zinc-blende InP (F-43m), vacancy of P next to interstitial H, charge +1, spin 1/2, about Cs symmetry, nucleus: H with 2 In at 2.03 Å, part of the defect, 3.34 Å from the atom with the most spin | DD-PBE0 on HSE06 geometries (remark: this charge is never the stable one) | isotropic ¹H HFCC a_iso 45.2 MHz | ¹H dipolar hyperfine coupling T (A∥ = a_iso + 2T) 2.39 MHz | Voronoi spin population of the atom 0.090 electrons